First-principles data

r²SCAN+rVV10 predicts that In4Se3S (P63mc) has a vibrational free energy (50 K) of 25 meV/atom, a vibrational free energy (100 K) of 19 meV/atom, a vibrational free energy (200 K) of -6 meV/atom, a vibrational free energy (298 K) of -42 meV/atom, a vibrational free energy (600 K) of -197 meV/atom and a vibrational free energy (1000 K) of -461 meV/atom.

r²SCAN+rVV10 predicts that Ca5Sb3 (#193) has a vibrational free energy (50 K) of 24 meV/atom, a vibrational free energy (100 K) of 19 meV/atom, a vibrational free energy (200 K) of -5 meV/atom, a vibrational free energy (298 K) of -40 meV/atom, a vibrational free energy (600 K) of -192 meV/atom and a vibrational free energy (1000 K) of -452 meV/atom.

r2SCAN predicts that Al5P3Se3 (#25) has a vibrational free energy (50 K) of 49 meV/atom, a vibrational free energy (100 K) of 46 meV/atom, a vibrational free energy (200 K) of 33 meV/atom, a vibrational free energy (298 K) of 11 meV/atom, a vibrational free energy (600 K) of -95 meV/atom and a vibrational free energy (1000 K) of -295 meV/atom.

r2SCAN gives PdF4 (palladium tetrafluoride) (#43) a vibrational free energy (50 K) of 60 meV/atom, a vibrational free energy (100 K) of 57 meV/atom, a vibrational free energy (200 K) of 46 meV/atom, a vibrational free energy (298 K) of 27 meV/atom, a vibrational free energy (600 K) of -70 meV/atom and a vibrational free energy (1000 K) of -254 meV/atom.